According to r²SCAN+rVV10, a single molybdenum atom on the (100) face of niobium has a nearest Nb neighbor distance in the transition-state geometry of the most favorable hop of 2.41 Å, a hTS of the easiest hop (zero at the clean surface's outermost atom) of 1.16 Å, a net atomic charge from Bader analysis at the saddle of the easiest hop of -0.72 e and an adatom local spin magnetic moment, magnitude, by Hirshfeld analysis at the saddle of the minimum-barrier hop of 0.00 μ_B.
At the r²SCAN+rVV10 level, a single Ru adatom on one layer of pseudomorphic Nb on W(110) (remark: the added element's arrangement is assumed) shows a nearest Nb neighbor distance in the transition-state geometry of the most favorable hop of 2.36 Å, a hTS of the easiest hop (zero at the clean surface's outermost atom) of 1.85 Å, a net atomic charge from Bader analysis at the saddle of the easiest hop of -0.88 e and an adatom local spin magnetic moment, magnitude, by Hirshfeld analysis at the saddle of the minimum-barrier hop of 0.00 μ_B.